Simulation summary

crystal & system & theory & remark & activation energy E_a [eV] & ΔE_rxn to the adsorbed products [eV] & reaction energy to the separated products [eV] & desorption energy E_des of the gas-phase product [eV] \\
\hline
amorphous Al₂O₃ with 7.2 OH per 100 Å² of surface & reaction C6H12BO3* + H* → C6H13BO3 at a full inhibitor layer of pinacolborane (bound by HBpin + H* → BC6H12O2* + H2; 2.7 per nm²), surface cell area 1.11 nm² & optB88-vdW//r²SCAN+rVV10 & r2SCAN+rVV10 missed its lab check on layers' densities and losses; one patch of a glass that a learned potential made; the slab has a lower form & 0.64 & 0.50 & 1.63 & 1.13 \\